GaEt3 adsorbed on fluorinated bixbyite In2O3(111), with 3.4 bridging F per nm², molecularly adsorbed at 0.56 per nm² / r²SCAN+rVV10 (remark: at best metastable, as a reacted form is lower in r2SCAN+rVV10) / E_def(surface) 0.23 eV / deformation energy of the adsorbate 0.78 eV / adsorbate-slab interaction energy, excluding deformation energies -2.44 eV / nonlocal dispersion contribution to the adsorption energy -0.63 eV
clean (10-10) facet of AlN, ordered monolayer of the amine C8H19N (R-NH2 → RNH2*, R = octyl) / r²SCAN+rVV10 on rev-vdW-DF2 geometries (remark: this kind of calculation missed its lab check; at one density or more, protons moved, so the layer isn't quite the equation's product) / optimal packing density among 2.59, 3.24 and 4.32 (lowest energy per molecule) 3.24 molecules/nm²
H substituting for O at the 180° domain wall on (010) in ferroelectric orthorhombic (Pca2_1) HfO2, tetragonal mode preserved across the wall, polar layers in registry, charge state +1, defect at (0.25, 0.75, 0.25) in the nonpolar parent cell, 3-fold coordinated O site, one defect per 53 Å² of wall, wall motion with O remaining inside its cation tetrahedron / LDA on r²SCAN+rVV10 geometries (remark: not checked against measurements; uncorrected for its images' field, which can attract the wall; may be far too low, as this method favours a form midway through the step) / energy barrier for the domain wall to step through the defect in the easier direction 0.079 eV / barrier to the wall stepping through the defect in the less favorable direction 0.079 eV
monoclinic (P21/c) HfO2 with Y on 9.38% of the cation sites and V on 9.38% of the cation sites, stress-free, one quasi-random Hf26Y3V3O64 cell / hybrid DFT (HSE06) (remark: not checked against measurements) / shortest pseudocubic lattice parameter 5.123 Å / middle pseudocubic lattice parameter 5.147 Å / longest pseudocubic lattice parameter 5.360 Å
nonpolar orthorhombic Pbcn polymorph of Hf0.75Zr0.25O2 at an Sc cation fraction of 6.25% and a compensating O-vacancy site fraction of 1.56%, 0 GPa, Hf23Zr7Sc2O63 quasirandom supercell, single configuration / HSE06 on r²SCAN+rVV10 geometries (remark: not checked against measurements) / energy relative to the polar orthorhombic Pca2_1 phase 26.7 meV per formula unit
S diffusion along the coincidence interface of Ir(111) with Ti-terminated TiN(111), matched at 16:13 surface cells, rotated by 13.9°, TiN strained by 0.8% and 0.8% / DFT (PBEsol) (remark: the same calculation in r2SCAN missed its lab check; an idealized interface) / segregation energy from the Ir lattice interior, most stable bulk site as reference (negative = stable segregation) -1.08 eV
amorphous InGaZnO_x (In/Ga/Zn molar ratio 3/2/1), O atom (bonded to 4 In; 2.77 Å from the defect) at interstitial H (charge -1; as a hydroxyl; nearest metals In at 2.6 Å, Ga at 2.6 Å, In at 2.6 Å, In at 2.6 Å and Ga at 2.9 Å) / DFT (r2SCAN) (remark: such values missed their lab check; a learned potential made the glass; it may ionize in a larger cell; metals trap two of the electrons, and in HSE06 such forms are almost never as stable as charge +1) / ¹⁷O quadrupole coupling C_Q (eQV_zz/h) 1.34 MHz / quadrupolar asymmetry parameter ηQ 0.36
Pd_i in amorphous Ti38B25N37, starting positions at the largest voids, after relaxation, mean over sites / DFT (r2SCAN) (remark: this method missed its lab check; a learned potential made the glass; other atoms move most in some hops; single hops understate the barrier to diffusion) / min Em (single hop) 1.07 eV / solution energy at the transition state of the lowest-barrier hop (bulk Pd reference) 1.83 eV
H_i defect in amorphous In-Si-Zn oxide, cation ratio In:Si:Zn = 3:1:2, mean value over samples / hybrid DFT (HSE06) (remark: a learned potential made the glass; not checked against measurements; the RPA puts such levels lower in energy; some of its traps are shallow in r2SCAN, and may ionise in a larger cell) / (+1/-1) charge transition level below the conduction band minimum, between the most stable site of each charge state -0.46 eV
gaseous Co(EtCp)(OH)⁻, triplet, anion of: (ethylcyclopentadienyl)(hydroxo)cobalt / ωB97X-D3(BJ) / Hirshfeld charge q(Co) 0.01 e / Hirshfeld charge on the EtCp ligand -0.59 e / Hirshfeld charge on the OH ligand -0.42 e / Hirshfeld ρs(Co) 1.86 / Hirshfeld α−β spin population on the EtCp ligand 0.06 / Hirshfeld spin population on the hydroxo ligand 0.08
a C vacancy near the interface of nitrided SiO2 on the polar faces of 4H-SiC, 5.8 Å into the 4H-SiC from interface 2, the C face, (000-1), of 4H-SiC against nitrided SiO2, at a site bonded to 4 Si / HISS (remark: one site in one model; the same calculation in HSE06 missed its lab check) / +2/+1 CTL referenced to the 4H-SiC VBM 1.87 eV / +1/0 CTL referenced to the 4H-SiC VBM 2.00 eV / 0/-2 CTL referenced to the 4H-SiC VBM 3.21 eV
amorphous InGaZnO_x (In/Ga/Zn molar ratio 5/1/6), O atom (neighbours Zn at 2.19 Å (which has 6 O), In at 2.19 Å (6 O), In at 2.22 Å (6 O), In at 2.27 Å (6 O)), defect-free quenched configuration #7, spectral broadening 1 eV, measured ZnO peak used as the energy calibration standard / r²SCAN with a full core hole (remark: not checked against measurements; a learned potential made the glass) / O K-edge absorption cross section at the 1st of 2 peaks 1.03 Mb / O K-edge XAS intensity at the top of peak 2 of 2 (as a cross section) 0.84 Mb
atomic B on the Nb(110) surface, 1.6 B atoms/nm², most stable site / rev-vdW-DF2 / vibrational wavenumber of B in the frozen host (lowest of its three modes) 235 cm^-1 / B vibrational frequency (second highest of three modes, frozen lattice) 477 cm^-1 / ν_max(B) (highest of 3 modes, fixed host) 729 cm^-1
silicon (100) surface in the 2×1 reconstruction with one chlorine atom at each end of every dimer, etch step (*Si)2(*SiCl)SiCl → the surface without it + SiCl2(g) (SiCl2 leaving, with its neighbour's Cl; doped with P; P in place of a subsurface Si, two bonds from the site), cell area 1.18 nm² / r²SCAN+rVV10 (remark: this method missed its lab check on barriers; a state is metallic, and so sensitive to the k-mesh; for the first to leave a perfect terrace; for very heavy doping, and the dopant's effect is uncertain by about 0.1 eV; the products lie above the transition state; the saddle covers only part of the step) / reaction barrier height 3.77 eV / overall energy barrier (largest increase from any state to a subsequent one, including desorption) 4.89 eV
amorphous InGaZnO_x (In/Ga/Zn molar ratio 2/1/3), O atom (bonded to 1 In, 1 Ga and 1 Zn at 1.81 to 2.12 Å), quenched structure 7, no defects / LAK on r²SCAN geometries (remark: such values missed their lab check; a learned potential made the glass) / ¹⁷O quadrupole coupling C_Q (eQV_zz/h) 5.13 MHz
uncovered (110) face of tantalum, C atom (in C8H13Pt; bonded to 3 H and Pt, and to 2 Ta of the surface) of reacted Pt(MeCp)Me3 (split into C8H13Pt (on Ta) and CH3 (on Ta)), surface concentration Γ = 0.81 nm⁻² / RPBE ΔSCF on r²SCAN+rVV10 geometries (remark: its lab check passed, but had no case like this; other products may be lower) / C 1s core-level binding energy relative to EF (calibrated against one experimental peak) 284.07 eV
Si(SiH3)3-Br + HF2⁻ (Si-Br cleavage in water, cluster model of halogen-etched Si), 2 added explicit waters, c(etchant) = 1 mol/L, along the associative path / LC-ωPBE-D3(BJ)/SMD//B3LYP-D4 (remark: this method missed its lab check) / Gibbs free energy of the reactant complex relative to the separated reactants at 25 °C 17.9 kJ/mol / Gibbs energy of the addition intermediate at 25 °C measured from the isolated reactants -9.9 kJ/mol / ΔG(separated reactants → product complex) at 25 °C -23.5 kJ/mol
tungsten monocarbide [P-6m2, no. 187], Zn on the C site (Zn(C)) / PBEsol on r²SCAN geometries (remark: not checked against measurements) / Zn impurity formation energy, referenced to bulk Zn and diamond 6.72 eV
an α-In2Se3-type monolayer of Al2SSe2 (Se-Al-S-Al-Se from the bottom), relaxed from a polar start, fourfold metal below and sixfold above / DFT (r2SCAN) (remark: not checked against measurements) / lattice const. 3.712 Å / thickness d (outermost atomic plane to outermost atomic plane) 6.00 Å / signed height of the middle anion over the average metal z 0.341 Å / 2D polarization Pz (+z upward, normal to the layers) -18.27 pC/m / V(top vacuum) − V(bottom vacuum) -2.063 V
quartz (silicon(IV) oxide) [P3221, no. 154], Ir at an interstitial site (Ir(i)), charge +3, atom: Si with 4 O at 1.56 to 1.71 Å, 2.8 Å from the defect / PBEsol ΔSCF on r²SCAN geometries (remark: such values missed their lab check; the frozen core may make Si's shifts 10 to 20% too large) / Si 2p core-level binding energy shift from the defect-free crystal 3.27 eV
Ga segregant at the N-terminated Mo(110)/TiN(111) coincidence interface, 1 solute per 0.98 nm², 14:13 surface unit cell match, twist angle 0.8°, TiN strain 0.2% and -2.7% / RPBE (remark: the same calculation in r2SCAN missed its lab check; an idealized interface, with no sites tried inside the TiN; the fracture surfaces are metastable) / change in ideal work of separation per segregant atom, Rice-Wang thermodynamic model, segregant on the Mo fracture surface (negative if embrittling) -1.27 eV
zinc blende gallium monoarsenide [F-43m, no. 216], Si-Si pair (Si(As)–Si(As)), -1 charge state, S = 1/2, near-C2v symmetry / PBEsol on HSE06 geometries (remark: probably depends on the cell's size) / N↑ − N↓ summed over all As atoms 0.57 electrons / N↑ − N↓ summed over all Ga atoms 0.24 electrons / N↑ − N↓ summed over all Si atoms 0.19 electrons
wurtzite gallium mononitride [P63mc, no. 186], B-Mn pair (B(Ga)–Mn(Ga)), defect charge +1, C1 point symmetry / RPBE at r²SCAN's lattice / average distance between the defect B atom and 4 neighboring N atoms 1.646 Å
β-trisilicon tetranitride [P63/m, no. 176], Hg on the Si site (Hg(Si)), charge +1, spin 3/2, about C1 symmetry, nucleus: Si with 4 N at 1.71 to 1.75 Å, 4.2 Å from the atom with the most spin, mean of 2 alike / hybrid DFT (HSE06) (remark: the ground state is unsure; the isotropic part lacks core polarization) / isotropic hyperfine interaction with the ²⁹Si nucleus 8.76 MHz / ²⁹Si anisotropic hyperfine parameter b (with A∥ = a + 2b) 0.15 MHz